Calculated properties

Calculations on Mg6Pt2Ag(10-10) surface [P-3m1] (15.9-Å-thick slab) with r²SCAN+SOC yield a density of states within about 0.2 eV of the Fermi level of 0.325 states/eV per atom.
With r2SCAN, we obtain for Ti4Rh8Ni3Pd [I4/mmm] a density of 10.01 g/cm³, a mean distance to the nearest neighbour of 2.614 Å, a lattice constant a of 7.688 Å, a lattice constant c of 7.284 Å, a mean distance from Ni to its 12 nearest neighbours of 2.660 Å and a mean distance from Pd to its 12 nearest neighbours of 2.705 Å.